Computed values

crystal, space group, case, theory, result
tetragonal CaCeAs₂O₈, I4̄m2, -, r²SCAN, electronic contribution to the dielectric constant from r2SCAN 4.26
monoclinic AuPdRbS₂, C2/m, -, HSE06, calculated energy gap 2.22 eV
hexagonal TaCsTe₃, P6₃/mmc, -, HSEsol, formation enthalpy -0.70 eV atom⁻¹
triclinic LiClO₄·H₂O, P1, -, r2SCAN+rVV10, calculated energy gap 6.59 eV
hexagonal Be₈Zr₉Si₄Te₃, P6̄2m, -, r²SCAN, average volume per atom 16.7 A^3/atom
orthorhombic CrNa₂O₃, Fddd, -, r2SCAN+U+rVV10, net magnetic moment μ 0.00 μB/atom
triclinic Co₂Ag₃F₁₀, P1̄, -, r²SCAN, average volume per atom 13.5 A^3/atom
triclinic Cu₂BI₅, P1, NSP calculation, HSE06+D3, calculated minimum direct band gap 3.40 eV; crystal density 5.62 g/cm³